La on Zr's site in a stack of monoclinic ZrO2(010) between TiN(001) electrodes with 5.5 more O per nm² (monoclinic ZrO2 region, 10.8 Å away from the last atomic plane of the electrode at interface 1, bonded to 7×O, 9.2×10¹³ cm⁻²) was studied in HSE06 (remark: one site in one model), where its stable charge state for EF at the electrode Fermi level equals -1 e, its electrons donated by the defect to the electrode (Bader) equals -0.36, its nearest-neighbor distance of the La atom, to O equals 2.25 angstrom and its Bader charge on La equals 2.18 e.

the gas-phase reaction BiH2(vinyl) → BiH3 + C2H2 was studied in ωB97M(2)//ωB97M-V (remark: not checked against measurements; a lower saddle may have been missed), where its single-step enthalpy barrier at 298 K equals 288.1 kJ/mol.